## CoAl6Si2 (P31m), In substituting for Si, 1 in 12
BLYP results
density of states within about 0.4 eV of the Fermi level: 0.260 states/eV per atom